MnNiF6 (R-3, rhombohedral) by HSE06 => atomic volume 12.2 A^3/atom
In2C3N6 (R-3c, rhombohedral) by r²SCAN (on a learned potential's structures, which DFT didn't relax again where its forces were small, with any size correction from that potential's own relaxations) => Em (Cu_i, lowest-barrier path) 1.208 eV
Ga5AgTe8 (P-42m, tetragonal) by evGW0 from r²SCAN => lowest direct quasiparticle bandgap at the evGW₀ level 1.26 eV
NiZrSi2 (Cmcm, orthorhombic) by PBEsol => ΔHf -0.84 eV per atom
TbTlSe2 (R-3m, rhombohedral) by r²SCAN => vertical energy gap from the conduction band edge to the next band up 0.20 eV, smallest separation ΔE_min to the next band for near-edge hole states 0.99 eV, lowest hole effective mass in any crystal direction 0.17 m₀, maximum eigenvalue of the hole effective-mass tensor 0.44 m₀, energy separation between the VBM and the opposite-spin valence band edge 0.00 eV, vertical energy spacing from the valence band edge to the next band below 1.09 eV
PbSc2P (R-3m, rhombohedral), (10-14) surface plane by r²SCAN+rVV10 => surface energy per unit area 0.99 J/m2
InSi2Bi (I-42d) by r²SCAN+rVV10 => atomic volume 28.8 A^3/atom
Al6NbTi (P4/mmm, tetragonal) by r²SCAN => net spin moment 0.00 Bohr magnetons per atom
GaInO3 II by HSE06 => Nv*K* for holes (HSE06) 5.0, mh* in the lightest direction (HSE06) 1.51 m₀, HSE06 hole effective mass along the heaviest direction 3.97 m₀, min[E_VB1(k) − E_VB2(k)] for the top two valence bands near the VBM (HSE06) 0.02 eV, assured hole Fermi surface complexity factor (HSE06) 5.0, assured DOS mass md* for holes from HSE06 7.53 m₀
LaLuO3 (Pnma), (121) surface by r²SCAN+rVV10 => surface energy per unit area 1.40 J/m2
CaLiSb (Pnma, orthorhombic) by r²SCAN => atomic volume 24.6 A^3/atom
GaSiO3 (P-31m) by r²SCAN+rVV10 => atomic volume 11.4 A^3/atom
CoTmGe (Pnma, orthorhombic) by PBEsol (remark: 4f levels left out) => calculated band gap Eg 0.00 eV
Ta2ZrC2 (R-3m, rhombohedral) by r²SCAN => bulk modulus B0 252 GPa
CrScSr3O6 (R-3c, rhombohedral) by r²SCAN => ΔHf -3.15 eV per atom
Sn3Y (Amm2, orthorhombic) by r²SCAN => net spin moment 0.00 Bohr magnetons per atom
Ag2Pd (C2/m, monoclinic) by r²SCAN => minimum site-exchange energy of two unlike atoms -0.01 eV
CdCaSe2 (P-4m2, tetragonal) by r²SCAN+rVV10, without spin-orbit coupling, averaged at 300 K, over all directions => avg. mh* 3.09 m₀
beta-Ga2O3 (C2/m, monoclinic) by HSE06 => calculated band gap Eg 4.13 eV; vs measured: band gap = 5.0 eV (β)
Zr3Li4O8 (P2/c, monoclinic) by r²SCAN => shear elastic modulus 64 GPa, modulus of elasticity 162 GPa
ilmenite-type TlSbO3 (R-3) by DD-RSH-CAM => calculated electronic band gap from the dielectric-dependent range-separated hybrid DD-RSH-CAM 3.99 eV
In3YS6 (R3, rhombohedral) by r²SCAN => bulk modulus B0 80 GPa
PbLa2HO (I-4m2, tetragonal) by r²SCAN+rVV10 => calculated band gap Eg 0.00 eV
Hf2CsBr9 (P2/c, monoclinic) by GW (G0W0@r²SCAN) => calculated band gap Eg 5.39 eV
AgAsS (Pnma, orthorhombic) by a learned potential, on slabs that it relaxed and DFT didn't => area-weighted surface energy of the Wulff shape (MLIP-relaxed slabs, no DFT relaxation) 0.49 J/m2, Wulff area fraction of the main facet family from slabs relaxed with a machine-learning potential but not with DFT 29 %, Wulff shape flatness (MLIP-relaxed slabs, no DFT relaxation) 1.15, elongation of the equilibrium crystal shape from slabs relaxed with a machine-learned potential rather than DFT 1.13, Wulff shape sphericity (MLIP-relaxed slabs, no DFT relaxation) 0.94
MnDy2BaO5 (Pnma, orthorhombic), neutral vacancy on the O sublattice (V_O) by r²SCAN+U (remark: 4f moments left out) => change in total cell magnetization due to one vacancy 0.00 Bohr magnetons
CdBiSe2Br (Pnma, orthorhombic), (101) surface plane by r²SCAN+rVV10 => semi-local DFT electron affinity (EA) 4.40 eV, ionization potential (semilocal DFT) 6.23 eV
Ga3CuHf3 (Cmcm, orthorhombic), (113) surface plane by r²SCAN => WF 4.47 eV
Zn3MgSe4 (I-42m, tetragonal) by QSGW => calculated band gap Eg 3.73 eV
Pb2Se5 (P1, triclinic), interstitial Li atom (Li_i) by the study of a defect (r²SCAN+rVV10, against HSE06's band edges) => defect formation energy E_f (EF at midgap, most favorable chemical potentials) 0.25 eV, formation energy of the interstitial with the Fermi level at midgap, referenced to the pure element -1.88 eV
Ba3OTe2 (Pnma) by HSE06 => calculated minimum direct band gap 2.46 eV, calculated Eg (with SOC) 2.29 eV
Cu2GdKP2 (P-3m1, trigonal) by r²SCAN (remark: the magnetic order is undecided) => maximum magnetic moment on an individual atom 7.03 Bohr magnetons, saturation magnetization 0.68 T, absolute DOS spin polarization at EF 61 %, E(lowest non-FM order) − E(FM) 0.0 meV per magnetic atom